Simulation summary

## Na4BeAlSi4O12Cl [I-4]
r²SCAN results
number of electrons in occupied 3p states per Cl atom: 5.8
chlorine 3p band centre (filled states only, valence band top at zero): -0.66 eV

## PbHgF6 [R-3]
r²SCAN results
number of electrons in occupied 6s states per Pb atom: 0.8
lead 6s band centre (filled states only, valence band top at zero): -6.73 eV
number of electrons in occupied 6p states per Pb atom: 0.6
lead 6p band centre (filled states only, valence band top at zero): -3.26 eV
number of electrons in occupied 5d states per Hg atom: 9.9
mercury 5d band centre (filled states only, valence band top at zero): -3.24 eV

## LaPd₆Sn [P4/mmm, #123]
r²SCAN results
number of electrons in occupied 5d states per La atom: 2.2
occupied La 5d band centre relative to EF: -2.98 eV
number of electrons in occupied 4f states per La atom: 0.3
occupied La 4f band centre relative to EF: -2.54 eV
number of electrons in occupied 4d states per Pd atom: 9.3
occupied Pd 4d band centre relative to EF: -2.84 eV

## Eu₂Ge [Pnma, #62]
r²SCAN results
number of electrons in occupied 4p states per Ge atom: 3.1
occupied Ge 4p band centre relative to EF: -1.54 eV

## Ag2Ti4O9 [C2/m]
r²SCAN results
number of electrons in occupied 4d states per Ag atom: 9.8
silver 4d band centre (filled states only, valence band top at zero): -2.25 eV
number of electrons in occupied 3d states per Ti atom: 2.0
titanium 3d band centre (filled states only, valence band top at zero): -4.29 eV
number of electrons in occupied 2p states per O atom: 4.9
oxygen 2p band centre (filled states only, valence band top at zero): -3.66 eV

## AlRuScZr [P4mm, #99]
r²SCAN results
number of electrons in occupied 3p states per Al atom: 2.4
occupied Al 3p band centre relative to EF: -2.78 eV

## Co4N [Pm-3m]
r²SCAN results
number of electrons in occupied 3d states per Co atom: 7.7
occupied Co 3d band centre relative to EF: -2.77 eV
number of electrons in occupied 2p states per N atom: 4.3
occupied N 2p band centre relative to EF: -7.27 eV

## B₆Ir₉La₂ [P6/mmm, #191]
r²SCAN results
number of electrons in occupied 5d states per La atom: 2.0
occupied La 5d band centre relative to EF: -3.38 eV
number of electrons in occupied 4f states per La atom: 0.2
occupied La 4f band centre relative to EF: -2.29 eV
number of electrons in occupied 5d states per Ir atom: 7.8
occupied Ir 5d band centre relative to EF: -3.54 eV

## PtSSb [P2₁3, #198]
r²SCAN results
number of electrons in occupied 3p states per S atom: 4.6
occupied S 3p band centre relative to EF: -4.68 eV

## Ni2Te3Se [C2/m]
r²SCAN+rVV10 results
number of electrons in occupied 3d states per Ni atom: 8.8
occupied Ni 3d band centre relative to EF: -2.61 eV
number of electrons in occupied 5s states per Te atom: 1.9
occupied Te 5s band centre relative to EF: -11.83 eV
number of electrons in occupied 5p states per Te atom: 4.1
occupied Te 5p band centre relative to EF: -3.69 eV

## Co₄Ni₇Pt [P1̄, #2]
r²SCAN results
number of electrons in occupied 3d states per Co atom: 7.7
occupied Co 3d band centre relative to EF: -2.95 eV
number of electrons in occupied 3d states per Ni atom: 8.8
occupied Ni 3d band centre relative to EF: -2.32 eV
number of electrons in occupied 5d states per Pt atom: 9.0
occupied Pt 5d band centre relative to EF: -4.35 eV

## Br₆MgNpTl [P3̄1c, #163]
r²SCAN+U results
number of electrons in occupied 4p states per Br atom: 5.5
bromine 4p band centre (filled states only, valence band top at zero): -2.45 eV

## MgIn6Bi2 [C2/c]
r²SCAN+rVV10 results
number of electrons in occupied 5s states per In atom: 1.3
occupied In 5s band centre relative to EF: -4.69 eV
number of electrons in occupied 5p states per In atom: 1.8
occupied In 5p band centre relative to EF: -3.54 eV
number of electrons in occupied 6s states per Bi atom: 1.8
occupied Bi 6s band centre relative to EF: -10.76 eV

## CoIr₂La₆Rh [R3, #146]
r²SCAN results
number of electrons in occupied 4d states per Rh atom: 8.4
occupied Rh 4d band centre relative to EF: -2.45 eV
number of electrons in occupied 5d states per Ir atom: 8.0
occupied Ir 5d band centre relative to EF: -2.69 eV

## olivine-type lithium manganese arsenate
r²SCAN+U results
number of electrons in occupied 2p states per O atom: 5.1
oxygen 2p band centre (filled states only, valence band top at zero): -3.74 eV

## CeNd₂Rb₃Se₆ [C2/m, #12]
r²SCAN+rVV10 results
number of electrons in occupied 4p states per Rb atom: 6.0
rubidium 4p band centre (filled states only, valence band top at zero): -11.65 eV
number of electrons in occupied 5d states per Ce atom: 1.7
number of electrons in occupied 4f states per Ce atom: 1.2
cerium 4f band centre (filled states only, valence band top at zero): -0.21 eV
number of electrons in occupied 5d states per Nd atom: 1.8

## AgAuBaGeSe₄ [C2, #5]
r²SCAN+rVV10 results
number of electrons in occupied 4d states per Ag atom: 9.8
silver 4d band centre (filled states only, valence band top at zero): -4.38 eV
number of electrons in occupied 5p states per Ba atom: 6.0
barium 5p band centre (filled states only, valence band top at zero): -13.88 eV
number of electrons in occupied 5d states per Au atom: 9.6
gold 5d band centre (filled states only, valence band top at zero): -4.10 eV

## F₂Fe₂OS₂Sr₂ [I4/mmm, #139]
r²SCAN results
number of electrons in occupied 2p states per F atom: 5.8
fluorine 2p band centre (filled states only, valence band top at zero): -5.75 eV

## HPbY [P6̄m2, #187]
r²SCAN results
number of electrons in occupied 1s states per H atom: 1.2
occupied H 1s band centre relative to EF: -4.95 eV

## Gd₅Pt₃ [P6₃/mcm, #193]
r²SCAN results
number of electrons in occupied 5d states per Gd atom: 2.1
occupied Gd 5d band centre relative to EF: -2.37 eV
number of electrons in occupied 4f states per Gd atom: 7.0
occupied Gd 4f band centre relative to EF: -5.63 eV
number of electrons in occupied 5d states per Pt atom: 8.9
occupied Pt 5d band centre relative to EF: -3.64 eV

## Ag3RhF8 [C222]
r²SCAN results
number of electrons in occupied 4d states per Ag atom: 9.6
occupied Ag 4d band centre relative to EF: -1.99 eV
number of electrons in occupied 4d states per Rh atom: 6.9
occupied Rh 4d band centre relative to EF: -2.52 eV
number of electrons in occupied 2p states per F atom: 5.6
occupied F 2p band centre relative to EF: -4.22 eV

## Pd₅Pt₅Zr₂ [C2/m, #12]
r²SCAN results
number of electrons in occupied 4d states per Zr atom: 2.8
occupied Zr 4d band centre relative to EF: -3.36 eV
number of electrons in occupied 4d states per Pd atom: 9.3
occupied Pd 4d band centre relative to EF: -2.84 eV
number of electrons in occupied 5d states per Pt atom: 9.0
occupied Pt 5d band centre relative to EF: -3.20 eV

## CsP [P2₁2₁2₁, #19]
r²SCAN+rVV10 results
number of electrons in occupied 5p states per Cs atom: 5.9
cesium 5p band centre (filled states only, valence band top at zero): -9.96 eV
number of electrons in occupied 3p states per P atom: 4.0
phosphorus 3p band centre (filled states only, valence band top at zero): -2.70 eV

## Ge₂InO₈Pa [I4̄m2, #119]
r²SCAN results
number of electrons in occupied 2p states per O atom: 4.9
oxygen 2p band centre (filled states only, valence band top at zero): -1.95 eV

## Gd₂O₁₄S₂Te₂Zn [P1̄, #2]
r²SCAN results
number of electrons in occupied 5d states per Gd atom: 1.1
gadolinium 5d band centre (filled states only, valence band top at zero): -3.51 eV
number of electrons in occupied 4f states per Gd atom: 7.1
gadolinium 4f band centre (filled states only, valence band top at zero): -2.72 eV
number of electrons in occupied 3d states per Zn atom: 9.9
zinc 3d band centre (filled states only, valence band top at zero): -3.95 eV

## La₆Rh₄Y [P1, #1]
r²SCAN results
number of electrons in occupied 5d states per La atom: 2.2
occupied La 5d band centre relative to EF: -1.86 eV
number of electrons in occupied 4f states per La atom: 0.2
occupied La 4f band centre relative to EF: -1.95 eV
number of electrons in occupied 4d states per Y atom: 1.9
occupied Y 4d band centre relative to EF: -1.93 eV

## Li2BaGeTeSe3 [Cm]
r²SCAN+rVV10 results
number of electrons in occupied 5p states per Ba atom: 6.0
barium 5p band centre (filled states only, valence band top at zero): -12.61 eV
number of electrons in occupied 4s states per Ge atom: 1.3
germanium 4s band centre (filled states only, valence band top at zero): -9.33 eV
number of electrons in occupied 4p states per Ge atom: 2.3
number of electrons in occupied 5s states per Te atom: 1.8

## AcBa₂O₆Pu [P2₁/c, #14]
r²SCAN+U results
number of electrons in occupied 5p states per Ba atom: 5.9
barium 5p band centre (filled states only, valence band top at zero): -11.17 eV
number of electrons in occupied 6d states per Ac atom: 1.2
actinium 6d band centre (filled states only, valence band top at zero): -2.40 eV
number of electrons in occupied 5f states per Ac atom: 0.5
actinium 5f band centre (filled states only, valence band top at zero): -1.80 eV

## AlCa₂Rh₃Si₄ [P4̄m2, #115]
r²SCAN results
number of electrons in occupied 4d states per Rh atom: 8.5
occupied Rh 4d band centre relative to EF: -3.09 eV
number of electrons in occupied 3p states per Al atom: 2.3
occupied Al 3p band centre relative to EF: -4.31 eV
number of electrons in occupied 3p states per Si atom: 3.0
occupied Si 3p band centre relative to EF: -3.54 eV

## Hf6RuAs2 [P-62m]
r²SCAN results
number of electrons in occupied 4p states per As atom: 3.7
occupied As 4p band centre relative to EF: -4.15 eV

## GaTeS3 [P21/c]
r²SCAN+rVV10 results
number of electrons in occupied 4s states per Ga atom: 1.0
gallium 4s band centre (filled states only, valence band top at zero): -7.85 eV
number of electrons in occupied 4p states per Ga atom: 1.7
number of electrons in occupied 5s states per Te atom: 1.9
tellurium 5s band centre (filled states only, valence band top at zero): -11.51 eV
number of electrons in occupied 5p states per Te atom: 3.3

## BaGe₄LuN₇ [P6₃mc, #186]
r²SCAN results
number of electrons in occupied 4s states per Ge atom: 0.8
germanium 4s band centre (filled states only, valence band top at zero): -9.69 eV
number of electrons in occupied 4p states per Ge atom: 1.2
germanium 4p band centre (filled states only, valence band top at zero): -4.35 eV
number of electrons in occupied 2p states per N atom: 4.3
nitrogen 2p band centre (filled states only, valence band top at zero): -2.80 eV